DFT results

When Zn at the Mn position (ZnMn) in cubic MnFeAs [No. 216] (1 in 8) is calculated with PBEsol (remark: doubtful), the energy of substitution is 0.27 eV.

When P substituting for C (next to 6 Hf) in Hf2Nb2WC5 [R3m] (1 in 20) is calculated with PBEsol, the energy of substitution is 1.17 eV.

When Se at the Te position (SeTe) (3-fold site) in rhombohedral Sb<sub>4</sub>Te<sub>3</sub> [No. 166] (1 in 12) is calculated with r2SCAN, the energy of substitution is -0.15 eV.

When Hf at the Nb position (HfNb) in tetragonal NbCoAl [No. 107] (1 in 9) is calculated with PBEsol, the energy of substitution is -0.06 eV.

When Pb at the In position (PbIn) in tetragonal MgLaZn<sub>2</sub>In [No. 119] (1 in 5) is calculated with MACE-MPA-0 (machine-learned potential), the energy of substitution is 0.21 eV.

When Br at the F position (BrF) (2-fold site) in tetragonal Rb<sub>2</sub>TiF<sub>5</sub> [No. 123] (1 in 20) is calculated with SevenNet-l3i5 (machine-learned potential), the energy of substitution is 2.88 eV.

We ran SevenNet-0 (machine-learned potential) on Ir at the Mo position (IrMo) in D019 MoCo<sub>3</sub> (1 in 6) and found that its energy of substitution is 0.75 eV.

We ran r2SCAN on Ca at the La position (CaLa) in double perovskite NaLaFeWO<sub>6</sub> (1 in 4) and found that its energy of substitution is 1.13 eV.

We ran r2SCAN on Sb at the S position (SbS) (site 1 of 2) in a sheet of TiS<sub>2</sub>I<sub>2</sub> (1 in 12) and found that its energy of substitution is 1.54 eV.

We ran HSE06 on a F_{O} center (3-fold site) in LaAlGeO5 [C2/c, no. 15] (1 out of 20) (remark: doubtful: it includes the strain energy of another functional's geometry) and found that its energy of substitution is 1.71 eV.

We ran optB88-vdW on Cl substituting for Se (next to 2 Ga and 2 In) in In3Ga3Se8 [R-3m] (1 in 16) (remark: doubtful: it includes the strain energy of another functional's geometry) and found that its energy of substitution is -0.61 eV.

We ran HSE06 on In at the Zn position (InZn) in stannite-type Cu<sub>2</sub>ZnSiSe<sub>4</sub> (1 in 4) (remark: doubtful: it includes the strain energy of another functional's geometry) and found that its energy of substitution is 1.53 eV.

When N at the S position (NS) in monoclinic SbSI [No. 12] (1 in 12) is calculated with r2SCAN+D3(BJ) (remark: doubtful), the energy of substitution is 2.70 eV.

When I at the S position (IS) in trigonal NbS [No. 164] (1 in 18) is calculated with HSE06, the energy of substitution is 3.82 eV.

We ran rMS-RPBEl on Mo at the vanadium position (Mo<sub>V</sub>) in hexagonal HfV<sub>6</sub>Ge<sub>6</sub> [No. 191] (1 in 18) (remark: doubtful: it includes the strain energy of another functional's geometry) and found that its energy of substitution is 0.56 eV.

When Zn at the Cd position (ZnCd) (site 2 of 3) in monoclinic Cd<sub>3</sub>PCl<sub>3</sub> [No. 6] (1 in 12) is calculated with vdW-DF-cx (remark: doubtful: it includes the strain energy of another functional's geometry), the energy of substitution is -0.20 eV.